Calculations on a Ga atom (bonded to 4 O; 3.43 Å from the defect) at interstitial H (charge +1; as a hydroxyl; nearest metals Zn at 2.5 Å, Zn at 2.7 Å, In at 2.7 Å, Zn at 2.7 Å and Ga at 2.8 Å) in amorphous multicomponent oxide with In, Ga and Zn cations in a mole ratio of 1:3:6 with LAK on r²SCAN geometries (remark: such values missed their lab check; a learned potential made the glass; includes a lasting rearrangement of the glass) yield a quadrupole coupling C_Q of ⁷¹Ga of 20.7 MHz.